Calculated properties

BaSrPtAl (R3m) by r2SCAN+rVV10 -> exfoliation energy 38.6 meV/Å², exfoliation energy 159 meV/atom, layer states at Fermi level 0.94 per eV per atom, layer step in vacuum level 0.02 eV, layer net moment 0.31 μB per formula unit